Simulation summary

bare Cu(111) surface, reaction [C4H4N]* + HfCl4 → Cl* + [C4H4N]HfCl3* at a full inhibitor layer of pyrrole (bound by pyrrole → C4H4N* + ½ H2; 4.0 per nm²), 1.48 nm² of surface per supercell
functional: r2SCAN+rVV10
remark: an unconfirmed saddle
reacting Hf···N separation at the transition state: 2.17 Å
reacting Hf···Cl separation at the transition state: 3.46 Å
reacting Cl···Cu separation at the transition state: 3.37 Å
reacting N···Cu separation at the transition state: 2.67 Å

bare Ru(0001) surface, reaction [C5H14NSi]* + HfCp2Cl2 → Cl* + [C5H14NSi]Hf(C5H5)2Cl* (HfCp2Cl2 = dichlorobis(cyclopentadienyl)hafnium) at a full inhibitor layer of (dimethylamino)trimethylsilane (bound by SiMe3(NMe2) → SiC5H14N* + ½ H2; 1.9 per nm²), 1.57 nm² of surface per supercell
functional: r2SCAN+rVV10
remark: an unconfirmed saddle
reacting Hf···N separation at the transition state: 2.53 Å
reacting Hf···Cl separation at the transition state: 3.04 Å
reacting Cl···Ru separation at the transition state: 3.62 Å